Calculated properties

Calculations on SrCuP [P63/mmc] (element: Cu) with r²SCAN, with a core hole yield a mean Cu 2p3/2 binding energy with a core hole of 933.56 eV and a range of the Cu 2p3/2 binding energies over the sites of 0.00 eV.
Calculations on Au₃Cu₂Sr [P6/mmm] (element: Cu) with r²SCAN, with a core hole yield a mean Cu 2p3/2 binding energy with a core hole of 932.75 eV and a range of the Cu 2p3/2 binding energies over the sites of 0.00 eV.